Calculated properties

Calculations on (benzene)(1,3-cyclohexadiene)ruthenium adsorbed on amorphous SiO2 with 4.1 F per nm² (0.69 intact molecules per nm²) with r2SCAN+rVV10 (remark: one small patch, and a learned potential made the glass; the surface is metastable, as it has a lower form) yield a minimum nonbonded H(ads)···O(surf) distance of 2.49 Å and a largest Δd(Ru-C) on adsorption of 0.011 Å. Calculations on NiCp2 adsorbed on hydroxylated α-Al2O3(0001), with 15.3 bridging OH per nm² (0.73 intact molecules per nm²) with r2SCAN+rVV10 yield a minimum nonbonded H(ads)···O(surf) distance of 2.27 Å and a largest Δd(Ni-C) on adsorption of 0.012 Å.